DFT results

ZrNi2Ge2 (I4/mmm) | r²SCAN | volume per atom 14.7 Å³/atom
filled skutterudite CePt4Ge12 | r²SCAN | maximum sphere-projected spin moment 0.98 Bohr magnetons